A neutral W vacancy defect (next to 2 Ta and 6 W) in tetragonal TaW8 (I4/mmm) (27-atom host supercell) was studied in optPBE-vdW (remark: doubtful), where its mean density of states in a window of roughly ±0.4 eV centred on EF equals 0.557 states/eV per atom. Within MACE-MPA-0 (machine-learned potential), orthorhombic ordered Ba0.5Sr0.5CuGe3 (Amm2) is found to have a transverse sound velocity vt of the polycrystalline aggregate of 1.832 km/s and a ΘD (elastic) of 220.2 K. The (11-20) face of hexagonal TaCu2 (P6/mmm) (4.2 Å thin film) was studied in DFT (PBEsol), where its E_surf equals 2.29 J/m^2. Within DFT (PBEsol), a neutral Ag vacancy defect (site 2 of 5) in monoclinic Ag5Al7 (Pm) (24-atom cell, Al-rich growth conditions) is found to have a defect formation energy of 0.63 eV. The neutral H interstitial in monoclinic Hf3Cu4Si4 (C2/m) (33-atom host supercell) was studied in DFT-LDA, where its mean density of states in a window of roughly ±0.4 eV centred on EF equals 0.384 states/eV per atom. Within MEAM (force field), orthorhombic MnFe2Co3 (Cmmm) is found to have a bulk modulus B of 195 GPa. A neutral Pt vacancy defect in trigonal CoPtF6 (P-31c) (48-atom host supercell) was studied in HSE06 hybrid DFT, where its calculated widest band gap in the vicinity of the Fermi level equals 2.421 eV, its calculated energy of the lowest unoccupied state relative to the highest occupied state equals 0.489 eV, its net spin magnetisation per cell equals 22 Bohr magnetons and its maximum site-projected spin moment equals 3.046 Bohr magnetons. Within MS-B86bl, the (100) surface of Ir2Pt (I4/mmm) (9.6 Å film) is found to have a mean density of states in a window of roughly ±0.2 eV centred on EF of 1.387 states/eV per atom. Within MACE-MPA-0 (machine-learned potential), a neutral Pd vacancy defect (site 1 of 2) in tetragonal TiPd3 (I4/mmm) (32-atom cell, Pd-rich growth conditions) is found to have a defect formation energy of 1.60 eV. Zn substituting for Al (2-fold site) in BaNi2Al9 (P6/mmm) (1 in 18) was studied in DFT-LDA (remark: doubtful: it includes the strain energy of another functional's geometry), where its ΔE_sub equals 0.04 eV. Within BEEF-vdW, a neutral Pd vacancy (14-fold site) in Pd5Cu5B2 (F-43m) (24-atom cell, from the pure elements) (remark: doubtful: it includes the strain energy of another functional's geometry) is found to have a defect formation energy of 1.75 eV. Within HSE06 hybrid DFT, the (11-20) surface of BeZn2SeTe2 (P3m1) (10.2 Å film) is found to have a calculated direct gap Eg,dir of 2.729 eV. Be2Zn2Te3S (Cm) was studied in DFT (PBEsol), where its bulk modulus B equals 59 GPa. An atomically thin sheet of tetragonal ordered BiOCl0.5Br0.5 (P4mm) (N = 2 layers) was studied in r2SCAN+D3(BJ), where its average distance from each atom to its closest neighbor equals 2.585 Å, its thickness t measured between outermost atomic centres equals 13.36 Å and its average layer spacing d_avg equals 7.872 Å. Within r2SCAN meta-GGA, hexagonal ZrNb2N3 (P-6m2) is found to have a mean density of states in a window of roughly ±0.4 eV centred on EF of 0.295 states/eV per atom. tetragonal Y4InSe3 (I4/mmm) was studied in r2SCAN+rVV10, where its volume equals 25.2 Å^3/atom.